Calculations on Sc5GaSn3 (P63/mcm) with DFT (r2SCAN) yield a DOS at EF of 0.92 per eV per atom.

With DFT (r2SCAN), we obtain for CoPd₄Pt₄ (#139) a Co 3d partial density of states at the Fermi level per eV per Co atom of 0.78, a Pd 4d partial density of states at the Fermi level per eV per Pd atom of 0.79 and a Pt 5d partial density of states at the Fermi level per eV per Pt atom of 0.97.

Calculations on C21H14N2O3 (P21) with r2SCAN+rVV10 yield a me* (DOS) of 14 m0, a 300 K effective density of conduction-band states NC of 1.2e+21 cm⁻³, a splitting between the lowest and second-lowest conduction bands of 0.00 eV, a valence-band hole effective mass of 26 m0, a m*_DOS,h of 13 m0 and an effective density of states for holes at T = 300 K of 1.2e+21 cm⁻³.

Calculations on Ta₂VB₆ (#191) with DFT (r2SCAN) yield an interband part of Im ε(ω) at a photon energy of 3 eV of 10 and an interband part of Im ε(ω) at a photon energy of 5 eV of 8.8.

Calculations on TaV₄W (#216) with DFT (r2SCAN) yield an elastic stiffness C11 of 360 GPa, an elastic stiffness C12 of 170 GPa and an elastic stiffness C44 of 94.4 GPa.

With DFT (r2SCAN), we obtain for Ti₃NbMn (#12) an interband part of Im ε(ω) at a photon energy of 0.5 eV of 85, an interband part of Im ε(ω) at a photon energy of 0.75 eV of 66, an interband part of Im ε(ω) at a photon energy of 1 eV of 50, an interband part of Im ε(ω) at a photon energy of 1.25 eV of 37, an interband part of Im ε(ω) at a photon energy of 1.5 eV of 32 and an interband part of Im ε(ω) at a photon energy of 2 eV of 29.

With r2SCAN+rVV10, we obtain for BaAuScSe₃ (#11) an avg. Bader vol. (Ba) of 26.1 Å³, an avg. Bader vol. (Au) of 21.9 Å³, an avg. Bader vol. (Sc) of 10.8 Å³ and an avg. Bader vol. (Se) of 31.0 Å³.

With DFT (r2SCAN), we obtain for Li₅NbO₅ (#12) a V/N of 9.7 Å³/atom.